* PtCu3Ag2 (P-3m1, No. 164): hybrid DFT (HSE06) (remark: without LO-TO splitting) highest-frequency Γ mode without LO–TO splitting 210 cm-1